First-principles data

| Compound | Symmetry | System | Method | Remark | Result |
|---|---|---|---|---|---|
| ScAl4N5 | I-4m2 | neutral Sc vacancy, 50-atom cell | r2SCAN | - | net spin moment of the cell 3 μB; largest spin moment on one atom 0.531 μB |
| monoclinic YSc4AlN6 | Pm | V(Sc)^{×} center (site 2 of 4), 24-atom cell | r2SCAN | doubtful: the moment doesn't fit the electron count, so bands are partly filled on this k-mesh | net spin moment of the cell 1.758 μB; largest spin moment on one atom 0.337 μB |
| zincblende gallium antimonide | - | Rh(Ga) center, 1 in 16 | PBEsol | doubtful: the moment doesn't fit the electron count, so bands are partly filled on this k-mesh | net spin moment of the cell 0.664 μB; largest spin moment on one atom 0.169 μB |
| LaAgSeTe | P21/c | Co substituting for Ag, 25% Co | r2SCAN | - | net spin moment of the cell 2 μB; largest spin moment on one atom 1.888 μB |
| tetragonal CrTi2ZrN4 | P4/mmm | Nb(Zr) center, 1 in 4 | PBEsol | doubtful | net spin moment of the cell 9.85 μB |
| orthorhombic Cd2HgS2Se | Imm2 | As(Se) center, 1 in 5 | r2SCAN-L | - | net spin moment of the cell 0.998 μB; largest spin moment on one atom 0.186 μB |
| CaV2O6 | C2/m | Pb substituting for V, 1 in 6 | LAK | - | net spin moment of the cell 1 μB; largest spin moment on one atom 0.779 μB |
| YbBO3 | R-3c | neutral Yb vacancy, 40-atom cell | TASK | 4f levels left out; 4f moments left out | net spin moment of the cell 2.985 μB; largest spin moment on one atom 0.319 μB |
| tetragonal InAl4Sb5 | I-4m2 | V(Sb)^{×} center (site 3 of 3), 30-atom cell | vdW-DF-C09 | doubtful | net spin moment of the cell 0.498 μB; largest spin moment on one atom 0.099 μB |
| MgCu2SiS4 | Pmn21 | Mo substituting for Si, 1 in 4 | PBEsol | - | net spin moment of the cell 2 μB |
| tetragonal Fe3PtAl4 | P4/mmm | V(Fe)^{×} center (site 1 of 3), 32-atom cell | PBEsol | doubtful | net spin moment of the cell 3.288 μB |
| monoclinic Si2SSe3 | Cm | Sb(Se) center (site 3 of 3), 1 in 18 | LDA | - | net spin moment of the cell 1 μB; largest spin moment on one atom 0.763 μB |